Formula	Symmetry	Theory	Electronic DOS in a window of about ±0.2 eV centered on the Fermi energy [states/eV per atom]
Ni3Bi4	C2/m, monoclinic	r2SCAN+rVV10	0.436